Experiment gives bulk IrAs2 (arsenopyrite type, P21/c) an optical gap of 1.0 eV (powder, 298 K, approximate value, diffuse reflectance). With PBEsol, we obtain for the (010) surface of iridarsenite (IrAs2) in P21/c (9.1 Å film) a calculated electronic band gap of 0.00 eV.